With ωB97M-V//r2SCAN+rVV10, we obtain for the reaction Hf* + 4 Cl* + 3 H(Me2amd)(g) → Hf vacancy + HfCl(Me2amd)3(g) + 3 HCl(g) (Me2amd = N,N'-dimethylacetamidinate) at a top Hf atom (originally bonded to 4 O and 3 Cl) on chlorinated m-HfO2(-111), Cl areal density 9.2 × 10¹⁴ cm⁻² (1.31 nm^2 surface supercell) (remark: r2SCAN+rVV10 missed its lab check on which materials etch; includes the strain of a crowded layer; may include a rearrangement of the surface) an overall reaction energy, normalized per atom removed of 2.07 eV. Calculations on gaseous Ni(CO)3(thf) (name: tricarbonyl(tetrahydrofuran)nickel) with ωB97M-V without VV10//ωB97X-D3(BJ) (remark: not checked against measurements) yield a static electronic polarizability (α_xx + α_yy + α_zz)/3 of 18.4 Å^3. With r2SCAN, we obtain for cubic C (Fd-3m) (under [211] uniaxial tensile stress) a ΔV/V_0 at 1% tensile strain of 0.9 %, a ΔV/V_0 at 2.5% tensile strain of 2.2 %, a ΔV/V_0 at 5% tensile strain of 4.5 %, a ΔV/V_0 at 7.5% tensile strain of 6.8 %, a ΔV/V_0 at 10% tensile strain of 9.1 % and a ΔV/V_0 at 12.5% tensile strain of 11.4 %. With HSE06 at r2SCAN's lattice, we obtain for interstitial N in bixbyite In2O3 (Ia-3) (charge +2, C1 symmetry, local vibrational mode: the 2nd highest of 3, an asymmetric O-N-O stretch) (remark: its lab check passed, but had no case like this) a harmonic vibrational wavenumber of 1092 cm⁻¹.